Calculated properties

crystal	space group	system	method	result
orthorhombic ordered Ge0.5Si0.5O2	Ima2	pressurized to 3 GPa	MACE-MPA-0+D3(BJ) (machine-learned potential)	volume 15.9 Å³/atom
tetragonal ordered AlAs0.5P0.5	P-4m2	-3% [001] uniaxial strain	PET-OMAD-S (machine-learned potential)	total energy per atom referenced to zero strain 3.977 meV/atom; σ (uniaxial, tension positive) -1.916 GPa